Calculated properties

When MoAl2 (Fm-3m) is calculated with GGA-PBEsol, the density of states within about 0.2 eV of the Fermi energy is 1.145 states/eV per atom, the avg. Fermi velocity v_F is 3.629 10⁵ m/s and the spin polarization near E_F is -9.33 %.
When MoSbF (P-6m2, No. 187) (on the lattice of MoAsF) is calculated with PBE+D3(BJ), the density of states within about 0.2 eV of the Fermi energy is 0.750 states/eV per atom, the spin polarization near E_F is 30.49 % and the maximum atom-resolved spin moment is 0.685 μ_B.
When Ti3PtSi4 (Pm, No. 6) is calculated with DFT-LDA, the density of states within about 0.2 eV of the Fermi energy is 0.639 states/eV per atom.
We ran DFT-LDA on CoNiGeSi (Pmn21) (-2.4% biaxial strain in the (001) plane) and found that its density of states within about 0.2 eV of the Fermi energy is 0.360 states/eV per atom, its strain energy E_s is 14.56 meV/atom and its mean in-plane normal stress in the tension-positive convention is -8.292 GPa.
When niccolite (nickel arsenide) (at 10 GPa) is calculated with GGA-PBEsol, the density of states within about 0.2 eV of the Fermi energy is 0.528 states/eV per atom and the avg. Fermi velocity v_F is 5.575 10⁵ m/s.
When Pt2Mo-type VNi2 (Immm, No. 71) is calculated with GGA-PBEsol, the density of states within about 0.2 eV of the Fermi energy is 0.855 states/eV per atom and the avg. Fermi velocity v_F is 3.478 10⁵ m/s.
We ran GGA-PBEsol on AuCu (Amm2, No. 38) and found that its density of states within about 0.2 eV of the Fermi energy is 0.256 states/eV per atom and its avg. Fermi velocity v_F is 11.55 10⁵ m/s.
When Ca2FeNbO6 (Pmm2, No. 25) is calculated with GGA-PBE, the density of states within about 0.2 eV of the Fermi energy is 0.215 states/eV per atom, the spin polarization near E_F is -43.19 % and the maximum atom-resolved spin moment is 3.356 μ_B.
When cadmium silicon arsenide (R3m, No. 160) (-2.4% biaxial strain in the (0001) plane) is calculated with GGA-PBEsol, the density of states within about 0.2 eV of the Fermi energy is 0.318 states/eV per atom, the strain energy E_s is 8.586 meV/atom and the mean in-plane normal stress in the tension-positive convention is -2.355 GPa.
When Sn2Si3C4Ge (Cm, No. 8) (+3% biaxial strain in the (001) plane) is calculated with r²SCAN (remark: doubtful: the k-mesh, or the interpolation on it, may be too coarse), the density of states within about 0.2 eV of the Fermi energy is 0.076 states/eV per atom.
When Ag3Cu3Sn2 (Pm, No. 6) (+0.75% biaxial strain in the (001) plane) is calculated with GGA-PBEsol, the density of states within about 0.2 eV of the Fermi energy is 0.243 states/eV per atom, the strain energy E_s is 0.540 meV/atom and the mean in-plane normal stress in the tension-positive convention is 0.577 GPa.
When TaWRu3Co3 (P4mm, No. 99) (+1.5% biaxial strain in the (001) plane) is calculated with GGA-PBEsol, the density of states within about 0.2 eV of the Fermi energy is 0.921 states/eV per atom, the strain energy E_s is 6.732 meV/atom and the mean in-plane normal stress in the tension-positive convention is 5.624 GPa.